Calculated properties

formula, symmetry, theory, remark, result
N4Sr3W, Pmn2_1, r2SCANh, -, computed electronic band gap 3.1 eV
BaCsFO6Ta2, P4/mmm, HSE06, -, mean atomic volume 16 Å³ per atom
LiMo3Re3Te8, P1, r2SCAN+rVV10, -, computed electronic band gap 0.7 eV
Ag16B15O32Rh, P1, r2SCANh, the magnetic order is undecided, net spin moment 0.0 μB per atom